Computed values

Crystal & Method & Remark & Thermochemical threshold at 0 K [eV] \\
\hline
gas-phase ion-pair formation e⁻ + BCl2(OSiMe3) → BCl(OSiMe3)⁺ + Cl⁻ + e⁻ & r2SCAN-D4//ωB97X-D3(BJ) & not checked against measurements & 7.50 \\